First-principles data

We ran PBEsol on rescaled r²SCAN geometries on a suspended (111)-oriented film, 1.82 nm in thickness, of AlOs in Pm3̄m, #221 (21 atomic planes, both outermost planes Al, [12̄1] transport at 300 K) (remark: not checked against measurements) and found that its ballistic conductance per unit width at E − EF = -0.2 eV is 21.2 G₀/nm, its ballistic conductance per unit width at E − EF = -0.1 eV is 20.2 G₀/nm, its ballistic conductance per unit width at E − EF = +0.1 eV is 18.8 G₀/nm and its ballistic conductance per unit width at E − EF = +0.2 eV is 17.4 G₀/nm.
We ran PBEsol + non-self-consistent spin-orbit coupling on rescaled r²SCAN geometries on a suspended (100)-oriented film, 1.03 nm in thickness, of SiTa₂ in I4/mcm, #140 (10 atomic planes, both outermost planes Si, [010] transport at 300 K) (remark: not checked against measurements) and found that its ballistic conductance normalised to width is 3.34 G₀/nm, its Sharvin conductance per unit area is 0.253 ×10¹⁵ S/m², its ballistic conductance per unit area relative to bulk is 0.983 and its bulk-normalized conductivity (CRTA, same τ as bulk) is 0.776.